HfTiSi4 (Amm2, #38), (010) face, film 7.2 angstroms in thickness by SevenNet-l3i5 (machine-learned potential) => surface energy per unit area 2.00 J m⁻²
tin dioxide (P3121, #152), (0001) face, film 6.3 angstroms in thickness by PET-OMAD-S (machine-learned potential) => surface energy per unit area 0.85 J m⁻²
orthorhombic platinum silicide (Pnma, #62), (010) face, film 3.6 angstroms in thickness by DFT-PBE => surface energy per unit area 1.08 J m⁻²
C54 titanium disilicide, (001) face, film 10.6 angstroms in thickness by DFT-PBE (remark: doubtful: it includes the strain energy of another functional's geometry) => surface energy per unit area 1.88 J m⁻²
dicopper tin trisulfide (Cc, #9), (010) face, film 11.6 angstroms in thickness by PBE+D3(BJ) (remark: doubtful: it includes the strain energy of another functional's geometry) => surface energy per unit area 0.66 J m⁻²
CsCl-type NiMn, (110) face, film 10.1 angstroms in thickness by DFT-PBEsol => surface energy per unit area 2.04 J m⁻²
CdHgZnS3 (Imm2, #44), (010) face, film 5.9 angstroms in thickness by PET-OMAD-S+D3(BJ) (machine-learned potential) => surface energy per unit area 0.65 J m⁻²
MoGeSi (Cmcm, #63), (001) face, film 11.6 angstroms in thickness by optB88-vdW (remark: doubtful: it includes the strain energy of another functional's geometry) => surface energy per unit area 1.98 J m⁻²